Calculated properties

WTa2Co in R-3m | PBEsol | formation energy per atom 0.29 eV per atom
Cs₂SrCdSb₂ in P4̄m2 | MS2 | formation energy per atom -0.63 eV per atom
AgGa₃As₂Te₂ in P4̄m2 | revTPSS (remark: doubtful: it includes the strain energy of another functional's geometry) | formation energy per atom -0.21 eV per atom
CSe₂ in Pnma | rVV10 | formation energy per atom 0.66 eV per atom
GaAlBSb₃ in Cm, ordered P1 structure with 57% unlike-atom pairs | PBEsol | formation energy per atom 0.16 eV per atom
Sc2NiGa in P4/mmm | MS-B86bl | formation energy per atom -0.57 eV per atom
BaCa2MgSnSiO8 in P3 | HSE06 (remark: doubtful: it includes the strain energy of another functional's geometry) | formation energy per atom -2.70 eV per atom
ordered BiInSe₂Te₀.₂₅S₀.₇₅ in Pm | r²SCAN+D3(BJ) (remark: doubtful: it includes the strain energy of another functional's geometry) | formation energy per atom -0.53 eV per atom
PtNi2Al4 in R-3m | PBEsol | formation energy per atom -0.49 eV per atom
Sr₂FePbO₆ in I4/m | HSE06 (remark: not the ground state; doubtful: it includes the strain energy of another functional's geometry) | formation energy per atom -1.79 eV per atom
Zr₆MnNi in I4/mmm | MACE-MPA-0 (machine-learned potential) | formation energy per atom -0.11 eV per atom
SrCaNI in P-6m2, P3m1 order with 0% unlike pairs | PET-OMat-S (machine-learned potential) | formation energy per atom -1.20 eV per atom
Pt5NiGe3 in Amm2 | LDA (remark: doubtful: it includes the strain energy of another functional's geometry) | formation energy per atom -0.38 eV per atom
P₂O₃ in Cmc2₁ | RPA@r²SCAN | formation energy per atom -1.62 eV per atom [measured: P2O3 (P21/m): formation enthalpy -1.6998 eV/atom (298 K)]
Pt₈Zr in I4/mmm | r2SCAN | formation energy per atom -0.55 eV per atom
CsRb₂RhO₄ in I4̄m2 | SevenNet-0 (machine-learned potential) | formation energy per atom -1.13 eV per atom
ordered Lu₂In₀.₅Ga₀.₅N in P6̄m2 | r2SCAN | formation energy per atom -1.23 eV per atom
Ca₂CoWO₆ in Fm3̄m | r2SCAN | formation energy per atom -2.52 eV per atom
cubic Laves phase LaOs₂ | PET-OMat-S (machine-learned potential) | formation energy per atom -0.04 eV per atom
Sc₄AuAg₂In in R3̄m | r²SCAN+SOC | formation energy per atom -0.54 eV per atom
In2Ga2PAs3 in Cc, P1 order with 58% unlike pairs | LDA (remark: doubtful: it includes the strain energy of another functional's geometry) | formation energy per atom -0.25 eV per atom
CrMo₂O₈ in P3̄m1 | LDA (remark: doubtful: it includes the strain energy of another functional's geometry) | formation energy per atom -2.11 eV per atom
La₂Pd₄P₃ in I4̄m2 | r2SCAN | formation energy per atom -1.19 eV per atom
GeSc2Te4 in I-4m2 | LDA (remark: doubtful: it includes the strain energy of another functional's geometry) | formation energy per atom -0.81 eV per atom
KLi₂IrH₆ in P3̄m1 | r2SCAN | formation energy per atom -0.49 eV per atom
Cd7PbS7Se in R3m | r²SCAN-L (remark: doubtful: it includes the strain energy of another functional's geometry) | formation energy per atom -0.73 eV per atom
Pt3MoSe6Te2 in Pmm2 | r²SCAN+D3(BJ) | formation energy per atom -0.13 eV per atom
VMnCo₆ in P6̄m2 | RPA@r²SCAN (remark: doubtful: it includes the strain energy of another functional's geometry) | formation energy per atom 0.04 eV per atom
ordered Hf₀.₅Ti₀.₅SeTe in P3̄m1 | rMS-RPBEl (remark: doubtful: it includes the strain energy of another functional's geometry) | formation energy per atom -0.91 eV per atom
BaAu₃Cu₂ in P6/mmm | r2SCAN | formation energy per atom -0.36 eV per atom
FeCoPd₄Mn₁₀ in C2/m | r2SCAN (remark: doubtful: it relaxed to a cell whose proportions differ from the given one's by over 8%) | formation energy per atom -0.08 eV per atom
YCrRh₆ in P4/mmm | r2SCAN | formation energy per atom -0.27 eV per atom